1. Ba2CaSe3 (P-3m1, no. 164): N12 (remark: without LO-TO splitting) ω_max(Γ) 208 cm⁻¹